Computed values

r2SCAN linear response gives Fe₇Sn [No. 229] (transition: Curie) a mean-field T_C from linear-response exchange parameters of 2250 K, a Weiss temperature from linear-response exchange parameters of 2245 K and a magnon band width W_mag (linear-response method) of 898 meV.
r2SCAN linear response predicts that Ti2CoCu [Fm-3m] (transition: Curie) has a mean-field T_C from linear-response exchange parameters of 510 K, a Weiss temperature from linear-response exchange parameters of 510 K and a magnon band width W_mag (linear-response method) of 192 meV.